Computed values

formula & system & method & remark & ¹⁷O C_Q [MHz] & quadrupole asymmetry parameter η \\
\hline
low-density amorphous InGaZnO$_{4}$ (4.75 g/cm³) & O atom (of a hydroxyl; neighbours Ga at 1.87 Å (which has 4 O), In at 2.21 Å (6 O); H at 0.964 Å; 0.96 Å from the defect) at interstitial H (charge +1; as a hydroxyl; nearest metals Ga at 2.4 Å, In at 2.7 Å, Ga at 3.3 Å, Zn at 3.5 Å and Ga at 3.7 Å) & DFT-r2SCAN & such values missed their lab check; a learned potential made the glass; the sign means little, as η is near 1 & 7.46 & 0.92 \\